Computed values

## polar orthorhombic hafnium(IV) oxide in Pca21, nitrogen–hydrogen defect pair (N_{O}–H_{i}), charge -2, at a 4-fold site of O, C1 symmetry, local vibrational mode: the 2nd highest of 3
r2SCAN meta-GGA results
vibrational frequency in the harmonic approximation: 1302 cm^-1
wavenumber ν̃ in the harmonic approximation for ²H on the defect's H site: 943 cm^-1

## gaseous MoBr2, name: molybdenum dibromide
ωB97X-D3(BJ) results
ω_harm (mode 1 of 3, numbered by increasing wavenumber): 50 cm^-1
ω_harm (mode 2 of 3, numbered by increasing wavenumber): 259 cm^-1
ω_harm (mode 3 of 3, numbered by increasing wavenumber): 328 cm^-1